compound	symmetry	system	theory	remark	result
a-InGaZnO (In:Ga:Zn = 3:2:1)	-	O atom (bonded to 2 In and 1 Ga; 3.00 Å from the defect) at an O vacancy (charge +2; the missing O was bonded to 4 In; nearest metals In at 2.3 Å, In at 2.5 Å, In at 2.6 Å, In at 2.9 Å and In at 3.2 Å)	HSE06 on r2SCAN geometries	such values missed their lab check; a learned potential made the glass	electric quadrupole coupling constant C_Q of the O-17 nucleus 4.61 MHz
monoclinic hafnia	-	Nb–Ca complex (Nb_Hf–Ca_Hf), charge 0, spin 1/2, about C1 symmetry, nucleus: O with 3 Hf at 2.04 to 2.19 Å, 2.79 Å from the atom with the most spin	DFT-HSE06	this charge is never the stable one	smallest-magnitude principal value of the ¹⁷O hyperfine tensor -0.74 MHz; ¹⁷O principal hyperfine coupling constant (middle by magnitude) -1.15 MHz; principal component of A(¹⁷O) with the largest absolute value -21.5 MHz; core-polarisation term of the isotropic ¹⁷O HFCC 5.66 MHz
clean (100) surface of MgO	-	O atom (bonded to C and Si, and to Mg of the surface; one of 4 alike) of intact adsorbed Si(OEt)4, θ = 0.71 nm⁻²	PBEsol ΔSCF on r2SCAN+rVV10 geometries	its lab check passed, but had no case like this	O 1s BE (vs. E_vac of the adsorbate-free surface, one-point calibration to experiment) 536.53 eV; oxygen 1s core-electron binding energy shift (ΔCEBE) from the same level in the substrate 2.49 eV
α-Al2O3 with a hydroxylated (1-102) facet carrying terminal OH at 4.1 nm⁻² and bridged OH at 4.1 nm⁻²	-	O atom (in C5H7O2; bonded to C, and to Al of the surface; accepting an H bond from O; O-C 1.28 Å, O-surface Al 1.99 Å) of reacted acetylacetone (enol) (split into C5H7O2 (on Al) and H (on O)), θ = 0.82 nm⁻²	HSE06 ΔSCF on r2SCAN+rVV10 geometries	other products may be lower	O 1s BE (vs. E_vac of the adsorbate-free surface, one-point calibration to experiment) 537.24 eV; oxygen 1s core-electron binding energy shift (ΔCEBE) from the same level in the substrate 1.48 eV
hydroxylated hexagonal La2O3(0001), with 10.0 OH per nm²	-	Xe atom (no bond to the surface) of reacted XeF2 (split into Xe (with no bond to the surface) and 2 × F (on La)), coverage 0.83 per nm²	PBEsol ΔSCF on r2SCAN+rVV10 geometries	its lab check passed, but had no case like this; one of several forms of this termination; the surface is metastable, as it has a lower form; other products may be lower; a little less sure, as it converged slowly	Xe 3d5/2 BE (vs. E_vac of the adsorbate-free surface, one-point calibration to experiment) 674.62 eV
surface reaction SiF2CH3_ads → SiFCH3_ads + F_ads on C54-type TiSi2(131) terminated by both Si and Ti atoms (axis convention a < b < c)	-	-	optB88-vdW//rev-vdW-DF2	the same calculation in rev-vdW-DF2 missed its lab check; a reactant or product has no intact minimum; further bonds break past the saddle	E_TS − E_IS, with the adsorbed reactant as initial state 0.02 eV
amorphous In-Zn oxide (In:Zn = 1:3)	-	O atom (bonded to 2 In and 2 Zn; 3.81 Å from the defect) at interstitial H (charge +1; as a hydroxyl; nearest metals Zn at 2.4 Å, Zn at 2.4 Å, Zn at 2.6 Å, In at 2.6 Å and In at 2.9 Å)	LAK on r2SCAN geometries	such values missed their lab check; a learned potential made the glass; the sign means little, as η is near 1	electric quadrupole coupling constant C_Q of the O-17 nucleus -1.78 MHz
a-Ta2O5 with OH coverage of 4.7 nm⁻²	-	reacted HBr (split into Br (on Ta) and H (on O)), θ = 0.79 nm⁻²	r2SCAN on r2SCAN+rVV10 geometries	one small patch, and a learned potential made the glass; the surface is metastable, as it has a lower form; other products may be lower	vacuum-level shift upon adsorption (vs. the adsorbate-free surface) 0.51 eV
OH-terminated α-cristobalite SiO2(101) with 4.9 single Si-OH groups per nm²	-	band of the O-H stretch of hydrogen-bonded OH bonded to Si (one mode per cell) at the reacting site after the step O-Ru(C5H5)* + H2O → O-Ru(OH)* + CpH (earlier: RuCp2 binds at O-H and loses Cp as CpH), A_cell = 1.6 nm²	r2SCAN+rVV10	the product may have lower forms	avg. bond length (stretching bonds) 0.982 angstrom; Cartesian IFC between the bonded atoms in the bond direction 38.7 eV/Å²; H···O H-bond distance 1.73 angstrom
silicon carbide	P6_3mc, No. 186	cleavage fracture on (10-14) planes, 4H polytype, cleaved between atomic layers 0.16 Å apart, giving one Si-terminated and one C-terminated surface	DFT-r2SCAN	-	surface broken bond density D_b 17.7 per nm²; longitudinal elastic constant normal to the plane 476 GPa
gas-phase dissociation Te(NH2)(OtBu) → Te(NH2) + OtBu	-	-	ωB97M-V//ωB97X-D3(BJ)	not checked against measurements	BDE at 0 K 2.35 eV
indium(III) phosphide	F-43m, No. 216	ordered substitutional alloy with C occupying 1/8 of the In sites, cell formula In7CP8, SG R3m, charge 0, tensile axis [111], other σ_ij = 0	DFT-r2SCAN	the cell distorts with no load, and only one orientation of that was followed	stored elastic energy at 1% elongation 0.6 meV/atom; stored elastic energy at 2.5% elongation 3.9 meV/atom; stored elastic energy at 5% elongation 15.9 meV/atom; stored elastic energy at 7.5% elongation 35.3 meV/atom; stored elastic energy at 10% elongation 61.1 meV/atom; stored elastic energy at 12.5% elongation 92.2 meV/atom